Computed values

F-43m SiGe(110) on Pnma Sb2S3(100) by r2SCAN+rVV10 => work of separation 1.04 J/m², shortest distance across 2.14 Å, interface dipole 0.15 eV
orthorhombic Cr<sub>3</sub>C<sub>2</sub>(001)/hexagonal Ti<sub>2</sub>GaC(0001) interface by r2SCAN+rVV10 => work of separation 4.90 J/m², shortest distance across 2.23 Å, contact potential 0.16 eV
pyrochlore La<sub>2</sub>Zr<sub>2</sub>O<sub>7</sub>(110)/SiC(110) (F-43m) interface by r2SCAN+rVV10 => work of separation 1.40 J/m², shortest distance across 1.67 Å, interface dipole -1.46 eV
hexagonal NiSb(10-10)/A15 Nb<sub>3</sub>Te(100) interface by r2SCAN+rVV10 => work of separation 2.57 J/m², shortest distance across 2.61 Å, contact potential 0.97 eV
cubic BeSe(110)/rhombohedral B(01-12) interface by r2SCAN+rVV10 => work of separation 1.69 J/m², shortest distance across 1.80 Å, interface dipole -0.46 eV
zinc-blende ZnTe(110)/antifluorite Na<sub>2</sub>Te(110) interface by r2SCAN+rVV10 => work of separation 0.33 J/m², shortest distance across 2.71 Å, interface dipole 1.14 eV
P63/mmc Hf2S(0001) on C2/c Nb2O5(100) by r2SCAN+rVV10 (remark: this method failed a lab check: work of separation) => work of separation 4.90 J/m²
rhombohedral Zr<sub>3</sub>O(10-11)/CsCl-type HoHg(110) interface by r2SCAN+rVV10 => work of separation 2.50 J/m², shortest distance across 2.38 Å, contact potential -0.55 eV
L10 MnPt(110)/cubic AlP(110) interface by r2SCAN+rVV10 (remark: this method failed a lab check: work of separation) => work of separation 2.23 J/m²
KBr(001) with a Sn(100) overlayer by r2SCAN+rVV10 (remark: this method failed a lab check: a work of adhesion's change between two substrates) => work of separation 0.26 J/m², work of adhesion (at most twice the metal's surface energy) 0.26 J/m², contact angle 124 degrees
tetragonal CrO<sub>2</sub>(100)/cubic YPo(100) interface by r2SCAN+rVV10 => work of separation 3.38 J/m², shortest distance across 1.97 Å, contact potential 3.08 eV
monoclinic ScAl<sub>3</sub>N<sub>4</sub>(010) [wurtzite (11-20)]/hexagonal AgCoO<sub>2</sub>(0001) interface by r2SCAN+rVV10 => work of separation 2.11 J/m², shortest distance across 2.06 Å, interface dipole -0.77 eV
Li<sub>3</sub>PO<sub>4</sub>(010) with a Mo(110) overlayer by r2SCAN+rVV10 (remark: this method failed a lab check: a work of adhesion's change between two substrates) => work of separation 0.73 J/m², work of adhesion (at most twice the metal's surface energy) 0.73 J/m², contact angle 142 degrees
marcasite-type NiSb<sub>2</sub>(010)/4H SiC(11-20) interface by r2SCAN+rVV10 (remark: this method failed a lab check: work of separation) => work of separation 1.73 J/m²
TaN-terminated Ta<sub>2</sub>N(−12−11) with an Ir(111) overlayer by r2SCAN+rVV10 (remark: this method failed its lab check) => work of separation 5.22 J/m², work of adhesion (at most twice the metal's surface energy) 5.22 J/m², contact angle 37 degrees
tetragonal Ga<sub>2</sub>AsP(001) [zincblende (100)]/tetragonal ZnGa<sub>2</sub>Se<sub>4</sub>(100) interface by r2SCAN+rVV10 => work of separation 0.67 J/m², shortest distance across 2.51 Å, interface dipole -0.34 eV